Crystal  Symmetry  Theory  Field gradient Vzz (Nb) [×10²¹ V/m²]  Field gradient's asymmetry (Nb)  Quadrupole coupling size (Nb) [MHz]  Highest NQR line (Nb) [MHz]  Field gradient Vzz (Ga) [×10²¹ V/m²]  Field gradient's asymmetry (Ga)
AlGa$_2$Nb  #139  r2SCAN  -5.26  0.00  40.7  6.78  -4.32  0.00